crystal & space group & functional & K$_{0}$ [GPa] \\
\hline
YCu4Be & P-6m2 & r²SCAN & 120 \\
CsHf2PTe2 & P-3m1 & r2SCAN+rVV10 & 61 \\
monoclinic ZrO$_{3}$H$_{2}$ & P2$_{1}$/c & r²SCAN & 84 \\
CaPd6Ag & P4/mmm & r²SCAN & 131 \\
rhombohedral InSc$_{3}$S$_{6}$ & R3 & r²SCAN & 86 \\
orthorhombic MoMnO$_{4}$ & Cmcm & r²SCAN & 59 \\
orthorhombic Co$_{5}$PaH$_{2}$ & Cmmm & r²SCAN & 163 \\
orthorhombic Ga$_{4}$Zr$_{14}$CsSi$_{8}$Sb$_{2}$ & Immm & r²SCAN & 100 \\
monoclinic CrHgO$_{4}$ & C2/c & r2SCAN+U & 34 \\
Sn3I4Br2 & Fdd2 & r2SCAN+rVV10 & 13 \\
orthorhombic BiCu & Pmma & r2SCAN+rVV10 & 48 \\
hexagonal WHf$_{2}$C$_{3}$ & P6$_{3}$/mmc & r²SCAN & 295 \\
triclinic Ba$_{8}$Ti$_{4}$O$_{17}$ & P1 & r²SCAN & 64 \\
monoclinic Nb$_{31}$HfGe$_{15}$B & Cm & r²SCAN & 187 \\
NaBa6Nb(BO3)6 & R-3 & r2SCAN+rVV10 & 69 \\
Fe6Al2C & Fm-3m & r²SCAN & 159 \\